DFT results

Calculations on β-MgCl2 (+0.5% (0001) biaxial strain) with PBEsol yield a hole effective mass (harmonic mean over directions) of 1.265 m_0.
Calculations on NaCuO [P4/mmm] with PBEsol (remark: doubtful) yield a hole effective mass (harmonic mean over directions) of 1.844 m_0.
With PBEsol, we obtain for YAlN2 [P3m1] a hole effective mass (harmonic mean over directions) of 1.903 m_0, a Hill-averaged shear modulus GH of 42.54 GPa, an E_Hill of 115.8 GPa, a C11 of 199.9 GPa and a C12 of 92.72 GPa.
Calculations on Sb2SSeTe [R3m] with GLLB-SC yield a hole effective mass (harmonic mean over directions) of 0.791 m_0.
Calculations on Cs4CdPb3Br12 [Im-3m] with PBEsol (remark: doubtful) yield a hole effective mass (harmonic mean over directions) of 0.295 m_0.
With PBE, we obtain for ordered CuIn0.5Al0.5O2 [P-31m] a hole effective mass (harmonic mean over directions) of 3.374 m_0 and an energy relative to the P-3m1 ordering of -50.84 meV atom⁻¹.
Calculations on Y2NBr3 [Ibam] (at p = 1.5 GPa) with r2SCAN yield a hole effective mass (harmonic mean over directions) of 0.664 m_0.
With r2SCAN, we obtain for ordered CuIn0.5Ga0.5O2 [P-3m1] (remark: doubtful) a hole effective mass (harmonic mean over directions) of 2.984 m_0.
Calculations on SrCu2TiSe4 [Ama2] with PBEsol yield a hole effective mass (harmonic mean over directions) of 0.720 m_0.
Calculations on W2MoO9 [Cmmm] with PBEsol (remark: doubtful: the gap is so narrow that the bands may be inverted) yield a hole effective mass (harmonic mean over directions) of 1.854 m_0.
With r2SCAN, we obtain for ordered ZnSe0.25Te0.75 [I-42m] a hole effective mass (harmonic mean over directions) of 0.239 m_0.
Calculations on 2H-AlN (shear strain of +2.4% between the [0001] and [11-20] directions) with GLLB-SC yield a hole effective mass (harmonic mean over directions) of 0.766 m_0.